DFT results

## Al2CTi6 (111) surface [Fm-3m], 14.1 Å slab
PBEsol+DMFT results
theoretical electronic band gap: 0.0 eV

## Ca3Mg4Sc [P4/mmm], (110) surface, 5.3 Å film
PBEsol results
theoretical electronic band gap: 0.0 eV

## SnMoSe4, Cl substituting for Se (next to 2 Mo and 1 Sn) in a sheet, 1 in 24
PBEsol results
work function: 5.3 eV

## CuPt3Y2 (10-10) surface [P6_3/mmc], 9.4 Å slab
r2SCAN results
surface energy σ: 1.7 J/m2

## Ti2MoSb [P4/mmm], (110) surface, 4.8 Å film
PET-OMat-S (machine-learned potential) results
surface energy σ: 1.1 J/m2

## In5Al3As8 [P222]
HSE06 results
theoretical widest DOS gap near the Fermi level E_F: 1.220 eV
theoretical HOMO-LUMO energy gap ΔE_HL: 1.220 eV

## six-layer hexagonal BaO3Ru, Sb-on-Ru substitution (site 2 of 2), 1 out of 6
TASK results
average DOS within approximately ±0.4 eV of the Fermi level: 0.573 states/eV per atom

## AlGeO3 (10-10) surface [P-31m], 12.6 Å slab
HSE06 results
electron affinity (EA): 2.8 eV

## BiO5RbSr2 (100) surface [Immm], 4.2 Å slab
r2SCAN results
surface energy σ: 0.7 J/m2

## As4La2Ni3Pt [C222]
HISS results
average DOS within approximately ±0.4 eV of the Fermi level: 0.329 states/eV per atom

## Al3In2RhY3 (10-10) surface [P-62m], 18.5 Å slab
HSE06 results
remark: doubtful: it includes the strain energy of another functional's geometry
surface energy σ: 1.3 J/m2

## CO3Tl2 (001) surface [C2/m], 12.8 Å slab
TM results
ionisation energy: 5.5 eV

## double perovskite O6Sr2TaY (010) surface, 11.7 Å slab
PBEsol results
surface energy σ: 1.2 J/m2

## Au2CsP (010) surface [Cmcm], 7.2 Å slab
r2SCAN results
ionisation energy: 3.2 eV

## CoPt3 [Pm-3m], Zr-on-Co substitution, 1 out of 8
PBEsol+DMFT results
long-time d-shell moment in the paramagnet (maximum over sites): 1.731 μB
maximum instantaneous local moment of a d shell: 1.944 μB

## Br2CaClK (100) surface [Cmcm], 8.4 Å slab
HSE06 results
avg. NN distance r_NN: 2.835 angstrom
height difference between the highest and lowest nuclei in the film: 7.476 angstrom
shortest nearest-neighbor distance: 2.729 angstrom